First-principles data

HSE06 run on SrCa3Ge2O8 [Pm], on the lattice of SrCa3Sn2O8 finished: frequency of the lowest Γ-point optical mode (negative values denote imaginary frequencies) = -197.6 1/cm
PBEsol run on MoTaGe2Si2 [C2/m] finished: isotropic aggregate V_P = 6.530 km s⁻¹, transverse wave speed c_T in a polycrystalline solid = 4.063 km s⁻¹, elastic Debye temperature θ_D = 545.6 K
optB88-vdW run on Be4CdMgTe6 [P3m1] (remark: doubtful: it includes the strain energy of another functional's geometry) finished: formation energy = -0.44 eV atom⁻¹
r2SCAN run on wurtzite MgS [P63mc], started as wurtzite finished: D_calc = 2.073 g/cm^3, mean nearest-neighbour distance = 2.446 Å, unit-cell edge length a = 4.022 Å, length of lattice vector c = 6.446 Å, closest interatomic contact involving magnesium = 2.446 Å [experiment: MgS (Fm-3m): density 2.68 g/cm³ (pycnometry)]
PBEsol+U run on ZnNaAsO4 [I-4] finished: orientationally averaged electronic relative permittivity ε_r,∞ = 2.859, n_avg (long-wavelength limit, mean over directions) = 1.691, refractive index difference n_e − n_o = 0.021
rVV10 run on ZrMoSe3Te [P3m1], +1.5% shear strain between [1-100] and [0001] (remark: without LO-TO splitting) finished: highest phonon wavenumber at q = 0 (without LO–TO splitting) = 277 1/cm
HSE06+D3(BJ) run on C4N6 [Cmce], under an applied pressure of 2 GPa (remark: without LO-TO splitting) finished: highest phonon wavenumber at q = 0 (without LO–TO splitting) = 2416 1/cm
PET-OMat-S (machine-learned potential) run on SnLu2Se [R-3m] finished: average volume per atom = 25.8 Å³ per atom
rVV10 run on Sn3TiSe8 [P2/m], +3.6% strain along [100], no Poisson relaxation finished: DOS near E_F (about ±0.4 eV) = 0.378 states/eV per atom, energy difference ΔE with respect to the unstrained lattice = 9.206 meV atom⁻¹, uniaxial normal stress (compression negative) = 3.040 GPa
SevenNet-0 (machine-learned potential) run on VTa5 [P-3m1] finished: formation energy = 0.03 eV atom⁻¹
HSE06 run on ZrHfGeN [P-6m2], constrained to the HfZrSnN lattice finished: DOS near E_F (about ±0.2 eV) = 0.349 states/eV per atom
r2SCAN run on L12 Pd3V, +2.4% equibiaxial strain in (111) (remark: not the ground state) finished: unit-cell edge length a = 3.923 Å, D_calc = 10.19 g/cm^3, mean nearest-neighbour distance = 2.740 Å, shortest Pd nearest-neighbour distance = 2.740 Å, longest Pd–X distance (X = first-shell neighbor) = 2.807 Å
PBEsol run on Cs2KGaF6 [Fm-3m] finished: average volume per atom = 17.9 Å³ per atom
PBEsol run on AlW [Fd-3m] finished: frequency of the lowest Γ-point optical mode (negative values denote imaginary frequencies) = 151.4 1/cm, mean free path of electrons at 300 K = 11.25 nm
r2SCAN50 run on Na2KP [R3m] finished: computed band gap E_g = 2.46 eV
PET-OMat-S (machine-learned potential) run on AlGa3Sb4 [Pm] finished: average volume per atom = 30.1 Å³ per atom
LDA run on HfSeTe [P3m1], at 6 GPa finished: DOS near E_F (about ±0.2 eV) = 0.302 states/eV per atom
rSCAN run on Pd2Au7 [P-31m] (remark: doubtful: it includes the strain energy of another functional's geometry) finished: formation energy = -0.06 eV atom⁻¹
HSEsol run on CdSnTe2 [P3m1] finished: computed direct gap E_g,dir = 1.435 eV
r2SCAN run on CdBeSe2 [Pmn21] finished: D_calc = 5.205 g/cm^3, mean nearest-neighbour distance = 2.328 Å, unit-cell edge length a = 3.919 Å, unit cell dimension b = 8.098 Å, length of lattice vector c = 5.616 Å, Cd–neighbour distance averaged over the 4 closest atoms = 2.630 Å
PBEsol run on Al2Ga3BAs6 [P3m1], +1.6% (0001) biaxial strain, out-of-plane dimension fixed finished: energy difference ΔE with respect to the unstrained lattice = 5.968 meV atom⁻¹, mean biaxial stress (tension positive) = 2.712 GPa
PBEsol run on MgCd4Te5 [I-4m2] finished: elastic Debye temperature θ_D = 163.2 K
PET-OMAD-S (machine-learned potential) run on Li6SbAs [P-6m2], (1+1) SL finished: B_0 = 31 GPa
GFN1-xTB (tight binding) run on GeSi3 [Pmm2] finished: average volume per atom = 22.6 Å³ per atom
HISS+SOC run on Hf2SrPb2O7 [I4/mmm] finished: CBM effective mass = 0.63 m₀
r2SCAN run on RuIr2 [Immm] finished: DOS near E_F (about ±0.2 eV) = 0.838 states/eV per atom, avg. Fermi velocity v_F = 6.071 10⁵ m/s, G_VRH = 245.8 GPa, isotropic Young's modulus in the Voigt–Reuss–Hill (VRH) scheme = 602.7 GPa, Poisson's ratio (Hill) = 0.226, isotropic aggregate V_P = 6.024 km s⁻¹
PBEsol run on L11 AgPt (remark: without LO-TO splitting) finished: highest phonon wavenumber at q = 0 (without LO–TO splitting) = 194 1/cm
r2SCAN run on Ni2CuAl2 [P3m1] finished: bulk resistivity at room temperature = 12.5 micro-ohm cm
DD-RSH-CAM run on Y2ScInN4 [I4/mmm], at 3 GPa finished: computed band gap E_g = 1.53 eV
r2SCAN run on Co4La2Ge3As [Amm2] finished: formation energy = -0.61 eV atom⁻¹
SevenNet-l3i5 (machine-learned potential) run on AlNiGe [F-43m], under uniaxial strain of +1.6% in the [110] direction (remark: without LO-TO splitting) finished: highest phonon wavenumber at q = 0 (without LO–TO splitting) = 279 1/cm
HSE06 run on BeBa2N2 [I4/mmm] finished: computed direct gap E_g,dir = 1.736 eV